According to SCAN, tetragonal potassium bifluoride has a computed direct gap E$_g$^dir of 8.04 eV. According to SCAN, tetragonal barium molybdate has a formation energy of -2.78 eV atom⁻¹. In the lab, it shows a formation enthalpy of -373.8 kcal/mol (298 K).